Calculated properties

Compound, Symmetry, Theory, Largest atomic moment [μB], Magnetisation [T], Size of the spin polarisation at Fermi level [%], Lead of parallel spins over the best other order [meV per magnetic atom]
Co2Pd2Be, I4/mmm, r2SCAN, 1.85, 0.00, 0.0, -7
Lu2Mn3Ru, P63/mmc, r2SCAN, 3.51, 0.00, 0.0, -245